Computed values

We ran HSE06 hybrid DFT on Ta₂WB₆ (R-3m, no. 166) (remark: doubtful: the cell and its end members may not have kept one structure) and found that its energy of mixing from TaB2 and WB2 in the P6/mmm structure is 2.758 meV/atom.